HSE12 predicts that C6H10Se6 in C2 (at 6 GPa) has a calculated energy band gap of 1.7 eV.
rev-vdW-DF2 predicts that C7 Si2 Sn5 in R3m has a N(E) within ~0.4 eV of E_F of 0.249 states/eV per atom.
r2SCAN gives AgAlPbTe4 in I-4 a mean atomic volume of 35 Å^3/atom.
r2SCAN+D4 predicts that beta-acetonitrile (C2H3N) in Cmc21 (P = 3 GPa) has a reciprocal of the direction-averaged inverse hole effective mass of 1.397 m0.